At the r2SCAN+rVV10 level, Li₂AuSb [F4̄3m, #216] shows an energy of formation of -0.56 eV/atom. At the r2SCAN+rVV10 level, Sn₂Te₃ [Pnma, #62] shows an energy of formation of -0.19 eV/atom.